Simulation summary

RPBE//rev-vdW-DF2 predicts that the reaction CH3CH2CH2CH3* → CH3CH2CH2CH2* + H* on Ru(10-11) (remark: the reactant is unbound in this method, so this means little) has an activation energy (Ea) relative to the adsorbed reactant state of 0.72 eV.
optB88-vdW//rev-vdW-DF2 predicts that Si(CH3)(OH)(ads) → CH3(ads) + SiOH(ads) on Mo(110) (remark: the same calculation in rev-vdW-DF2 missed its lab check) has an activation energy (Ea) relative to the adsorbed reactant state of 0.63 eV.
r2SCAN+rVV10//rev-vdW-DF2 predicts that CH3C(CH2)NCH(ads) → CH2C(CH2)NCH(ads) + H(ads) on Si-terminated CoSi2(111) (remark: the same calculation in rev-vdW-DF2 missed its lab check) has an activation energy (Ea) relative to the adsorbed reactant state of 1.15 eV.
RPBE//rev-vdW-DF2 gives the OH(a) → H(a) + O(a) dissociation step on the Pt(111) facet an activation energy (Ea) relative to the adsorbed reactant state of 1.05 eV.
r2SCAN+rVV10//rev-vdW-DF2 gives the elementary step SiI(CH3)2* + * → Si(CH3)2* + I* on Cu(111) (remark: the same calculation in rev-vdW-DF2 missed its lab check; an adsorbate has partly split; the top lies below the separated reactants or products) an activation energy (Ea) relative to the adsorbed reactant state of -0.02 eV.
r2SCAN+rVV10//rev-vdW-DF2 gives the dissociation of adsorbed O2 into 2 O adatoms on Ir(111) with PF3 preadsorbed at 2.9 nm⁻² (slab cell with a surface area of 1.03 nm²) (remark: the same calculation in rev-vdW-DF2 missed its lab check on clean surfaces' barriers) an activation energy (Ea) relative to the adsorbed reactant state of 0.23 eV, a reverse activation energy relative to the separately adsorbed products of 2.67 eV and a transition-state energy relative to that on the clean surface, both referenced to the gas phase of 0.04 eV.
rev-vdW-DF2 gives Ta(CH3)2(ads) → Ta(CH3)(ads) + CH3(ads) on TaSi2(10-12) with Si termination (remark: this method missed its lab check) an activation energy (Ea) relative to the adsorbed reactant state of 0.23 eV.
optB88-vdW//rev-vdW-DF2 predicts that the reaction Al(CH3CH(CH2)CH3)F* → AlF* + CH3CH(CH2)CH3* on Al/Ni-terminated NiAl(110) (remark: the same calculation in rev-vdW-DF2 missed its lab check) has an activation energy (Ea) relative to the adsorbed reactant state of 0.88 eV.